Mg2HfTi3O10 (Cm)
functional: hybrid DFT (HSE06)
E_form: -3.20 eV/atom